Calculations on orthorhombic Cu3SiSr4 (Pmm2) with r2SCAN yield an electric field gradient (EFG) Vzz at silicon nuclei of 2.71 ×10²¹ V/m² and an electric field gradient asymmetry η at the silicon nucleus of 0.14. Calculations on tetragonal Al9Co2La (I4_1/amd) with r2SCAN yield an unscreened intraband plasma energy of 2.37 eV, a lowest of the three principal unscreened plasma energies of 1.74 eV, a lowest-energy plasmon of 15.69 eV, a −ε′/ε″ (633 nm) of 0.03, a solar absorptance of an opaque sample of 39 % and a VLT (10 nm film) of 17 %. With r2SCAN, we obtain for CaY5Ru4 (P4/mmm) a density of electronic states at εF of 0.56 per eV per atom. With r2SCAN, we obtain for tetragonal CuNi6W (P4/mmm) a volume magnetization μ0M of 0.053 T and a spin polarisation P(EF) of -56 %.